Relaxed structures from a DFT study of the reaction Si2H6* → 2 SiH3* on Ni-terminated δ-Ni2Si(100) (axes b < a < c) precovered with 2.9 CH2CHCH2 per nm²

They can include metastable forms and reference structures, such as a clean host or a free molecule. Learned potentials proposed many of the starting structures, and made any amorphous part.

A slab (C9H15Ni48Si24), relaxed in rev-vdW-DF2 with the first 32 atoms held:
96
Lattice="10.2355 0 0 -0.551 10.2207 0 0 0 25" pbc="T T F"
Ni 0.311 1.679 6
Ni 7.85 4.234 6
Ni 5.154 6.789 6
Ni 2.457 9.344 6
Ni 4.737 0.949 6.646
Ni 2.041 3.504 6.646
Ni 9.58 6.059 6.646
Ni 6.883 8.614 6.646
Si 9.008 0.055 6.872
Si 6.311 2.61 6.872
Si 3.615 5.165 6.872
Si 0.918 7.72 6.872
Si 2.542 1.332 7.232
Si -0.155 3.887 7.232
Si 7.384 6.443 7.232
Si 4.687 8.998 7.232
Ni 8.507 2.226 7.459
Ni 5.81 4.782 7.459
Ni 3.114 7.337 7.459
Ni 0.417 9.892 7.459
Ni 6.777 0.401 8.104
Ni 4.081 2.956 8.104
Ni 1.384 5.511 8.104
Ni 8.923 8.067 8.104
Ni 0.762 2.154 8.508
Ni 8.3 4.709 8.508
Ni 5.604 7.264 8.508
Ni 2.907 9.819 8.508
Ni 9.268 0.329 9.154
Ni 6.571 2.884 9.154
Ni 3.874 5.439 9.154
Ni 1.178 7.994 9.154
Si 4.983 1.225 9.329
Si 2.297 3.78 9.341
Si 7.148 8.866 9.343
Si 9.83 6.33 9.363
Si 8.754 2.471 9.739
Si 6.04 5.027 9.792
Si 3.343 7.588 9.79
Si 0.662 10.144 9.764
Ni 0.084 4.142 9.92
Ni 4.942 9.266 9.906
Ni 2.777 1.594 9.961
Ni 7.605 6.664 9.993
Ni 1.793 5.962 10.532
Ni 9.333 8.467 10.489
Ni 7.234 0.865 10.609
Ni 4.48 3.441 10.596
Ni 7.924 4.2 11.018
Ni 5.204 6.878 11.02
Ni 2.545 9.414 11.04
Ni 0.3 1.735 11.053
Ni 4.71 0.96 11.57
Ni 2.033 3.46 11.578
Ni 9.547 6.04 11.614
Ni 6.856 8.623 11.592
Si 6.277 2.58 11.993
Si 8.983 0.034 12.06
Ni 0.405 9.825 12.087
Si -0.153 3.876 12.249
Ni 5.816 4.801 12.209
Si 3.547 5.114 12.198
Ni 3.111 7.329 12.228
Si 4.682 9.025 12.248
Si 0.884 7.633 12.327
Si 2.497 1.306 12.359
Si 7.403 6.49 12.391
Ni 8.484 2.217 12.522
Ni 8.942 8.127 12.839
Ni 1.372 5.471 12.891
Ni 6.76 0.409 13.008
Ni 4.149 2.979 12.982
H 6.093 4.757 13.998
C 6.807 5.645 14.089
C 2.36 1.259 14.325
C 8.504 1.997 14.537
H 7.742 5.198 14.465
H 1.455 1.823 14.595
H 2.295 0.227 14.697
C 3.621 1.948 14.727
H 5.234 7.032 14.742
C 7.21 1.408 14.83
H 9.371 1.365 14.767
H 4.47 1.293 14.935
H 8.625 3.028 14.891
C 6.945 0.038 15
H 6.399 2.119 15.016
C 3.734 3.311 14.991
C 6.202 6.608 15.041
H 2.839 3.933 15.073
H 7.215 9.547 15.115
H 5.444 9.946 15.44
H 4.629 3.706 15.478
C 6.76 6.973 16.202
H 7.722 6.566 16.526
H 6.274 7.687 16.868
